DFT results

boron suboxide [No. 166] was studied in PBEsol (remark: without LO-TO splitting), where its highest zone-center phonon equals 1149 cm-1.
GeSiO4 [Cmmm] (-1.2% uniaxial strain along [001]) was studied in PET-OMAD-S+D3(BJ) (machine-learned potential), where its volume equals 8 Å³/atom.